Calculated properties

## NbMoTe4 (niobium molybdenum telluride), atomically thin sheet, +1% biaxial strain in its plane
PBE results
remark: doubtful
density of states within about 0.2 eV of the Fermi energy: 0.402 states/eV per atom